Simulation summary

[PBEsol] perovskite modification of KTaO₃, (110) film at +2% biaxial strain, space group Cmm2, pseudocubic axes a ≤ b (remark: not checked against measurements): mean Ta polar displacement along the a axis = 0.000 Å, polar displacement parallel to b averaged over tantalum sites = 0.000 Å, average polar shift of Ta in the c direction = 0.109 Å